[optB86b-vdW] BaAu2Al2 [C2/m], at 0.5 GPa: volume per atom = 23 Å³/atom